Calculated properties

Task: estimate the r2SCAN result for the (010) facet of CuCdAlS3 [#8] (7.6 Å thick film).
Answer: VBM depth below vacuum 5.5 eV

Q: What does r2SCAN+D3(BJ) give for a v_Y[0] center (site 1 of 2) in Y3Sc4N7 [#166] (42-atom simulation cell, with respect to the elemental phases)?
A: The formation energy is 9.4 eV.